Calculated properties

Ti10CdIn (C2/m), -2% uniaxial strain along [100] by DFT (r2SCAN) -> volume 17.7 Å³/atom
Cu2AlGaI8 (C2, no. 5) by hybrid DFT (HSE06) -> volume 40.3 Å³/atom